Simulation summary

## KRbLiHgF6 (F-43m)
r²SCAN-L results
remark: doubtful: the cell and its end members may not have kept one structure
mixing energy relative to Rb2LiHgF6 and K2LiHgF6 in the Fm-3m structure: 1.149 meV/atom